DFT results

Crystal & Symmetry & Functional & Magnetisation [T] & Spin polarisation at Fermi level [%] \\
\hline
Fe3NiPt4 & Pmma & DFT (r2SCAN) & 1.28 & -37 \\